Simulation summary

TaSnS₄ [P2/m, No. 10] was studied in LDA, where its density of states within about 0.4 eV of the Fermi energy equals 0.321 states/eV per atom. A sheet of Ge2P2Te (two layers, parallel, P over P) was studied in PBE+D3(BJ), where its theoretical energy gap equals 0.00 eV.